DFT results

formula	symmetry	system	theory	remark	result	lab value
trigonal WMoS2Se2	P3m1	Fe incorporated on the W sublattice, site fraction 1/4	DFT-HSE06	-	total spin moment per cell 2 μB; largest atomic spin magnetic moment 3.006 μB	-
monoclinic In6Te2Se3S	Cm	-	PBE+D3(BJ)	-	directional harmonic mean hole mass ⟨1/mh*⟩⁻¹ 0.133 m_0	-
Sr2HfSnO6	I4/m	(100) surface, 11.4 Å film	DFT-PBE	-	ionization potential (IP) 6.1 eV	-
copper (Cu)	-	(1 1 0) surface, 6.3 Å thick film	DFT-PBEsol	-	work function 4.5 eV	work function = 4.48 eV (fcc, single crystal, (110) face, photoemission)
monoclinic ordered Ge0.5Si0.5O2	P21	-	DFT-PBE	-	me* 0.60 m_0	-
Cd3MgZn2Te6	P31m	-	DFT-PBEsol	-	bulk modulus K 42 GPa	-
orthorhombic NaLiBa2Ca4N2	Amm2	-	DFT-r2SCAN	doubtful: it includes the strain energy of another functional's geometry	E_form -0.4 eV per atom	-
trigonal Si3GeSn2	P3m1	neutral Ge-site vacancy, supercell size: 24 atoms, reference: pure elements	DFT-PBEsol	doubtful: it includes the strain energy of another functional's geometry	defect formation energy 1.7 eV	-